1. Mo(cyclo[C(CHCH3)CHCHCHCHCH])(PhEt) adsorbed on Mo(321), PhEt: ethylbenzene: r2SCAN+rVV10//rev-vdW-DF2 (remark: the same calculation in rev-vdW-DF2 missed its lab check; close to its periodic image, so may depend on the cell's size) formation energy with Mo(s), CH<sub>4</sub>(g) and H<sub>2</sub>(g) as reference states 12.06 eV